When the reaction Ru(acac)2(CO)2 → Ru(acac)2(CO)* + CO (Ru(acac)2(CO)2 = bis(acetylacetonato)dicarbonylruthenium) on methylated amorphous SiO2 (a model of SiOCH), with 2.8 Si-CH3 and 1.4 OH per nm² (1.45 nm² cell, gas at 10 Pa) is calculated with transition-state theory on r²SCAN+rVV10 (remark: this method missed its lab check on sticking probabilities; one patch of a glass that a learned potential made; the slab may have a lower form; with estimated vibrations), the log10(ν / s⁻¹) of the reaction out of the adsorbed state at 250 °C is 12.7 and the log10 of the rate constant from the adsorbed state in s⁻¹ at 250 °C is -5.1.